Simulation summary

monoclinic BiCuNpO6 (Cc, No. 9); r²SCAN+U; n(Bi 6s) per atom summed over filled states: 1.8; occupied Bi 6s band centre relative to the VBM: -8.31 eV; n(Bi 6p) per atom summed over filled states: 1.1; occupied Bi 6p band centre relative to the VBM: -4.20 eV; n(Cu 3d) per atom summed over filled states: 9.2; occupied Cu 3d band centre relative to the VBM: -3.67 eV
CaHfIr2 (P4/mmm); r²SCAN; shear modulus G: 66.2 GPa; Young's modulus of elasticity: 171 GPa; Poisson ratio (ν): 0.29; mass per unit volume: 13.5 g/cc; bulk modulus B: 135 GPa; elastic anisotropy (universal index): 0.04
tetragonal BeKLiS2 (I-4m2, No. 119); r²SCAN shifted to the HSE06 gap; E_onset (direct absorption, α = 1/μm): 4.74 eV; computed E_onset − E_g: 0.54 eV; E_onset (direct absorption, α = 10/μm): 5.39 eV; linear absorption coefficient (direct transitions, 589 nm): 0.00 per μm; ideal solar cell efficiency for a 0.5 μm thick absorber with direct absorption only: 0.0 %
orthorhombic Ir2Mg2RhY3Zn (Amm2, No. 38); r²SCAN; dip position in the reflection spectrum: 400 nm; reflectivity at the dip: 54 %